Simulation summary

Q: What does detailed balance with unit sticking on r2SCAN+rVV10//rev-vdW-DF2 give for CH₃CN on Ni/Si-terminated NiSi(111) (remark: the same calculation in rev-vdW-DF2 missed its lab check on binding energies)?
A: The lg(k_des/s⁻¹) at T = 200 °C is -4.2, the lg(k_des/s⁻¹) at T = 300 °C is -0.4 and the lg(k_des/s⁻¹) at T = 400 °C is 2.3.

Task: estimate the detailed balance with unit sticking on r2SCAN+rVV10//rev-vdW-DF2 result for Mo(C6H6)2 adsorbed on Mo(321) (remark: the same calculation in rev-vdW-DF2 missed its lab check on binding energies).
Answer: lg(k_des/s⁻¹) at T = 200 °C -41.6, lg(k_des/s⁻¹) at T = 300 °C -31.4 and lg(k_des/s⁻¹) at T = 400 °C -24.3

Task: estimate the detailed balance with unit sticking on r2SCAN+rVV10//rev-vdW-DF2 result for SiH₃I adsorbed on the silicon-terminated (021) face of the C49 polymorph of TiSi₂ (a axis shortest, b axis longest) (remark: the same calculation in rev-vdW-DF2 missed its lab check on binding energies; some starts fell apart, so it may be short-lived).
Answer: lg(k_des/s⁻¹) at T = 200 °C 12.8, lg(k_des/s⁻¹) at T = 300 °C 13.4 and lg(k_des/s⁻¹) at T = 400 °C 13.7

Q: What does detailed balance with unit sticking on r2SCAN+rVV10//rev-vdW-DF2 give for cyclo[CH(CH2CH3)CH2CH2CH2CH2] adsorbed on Co/Si-terminated CoSi2(110) (remark: the same calculation in rev-vdW-DF2 missed its lab check on binding energies)?
A: The lg(k_des/s⁻¹) at T = 200 °C is 9.2, the lg(k_des/s⁻¹) at T = 300 °C is 10.5 and the lg(k_des/s⁻¹) at T = 400 °C is 11.5.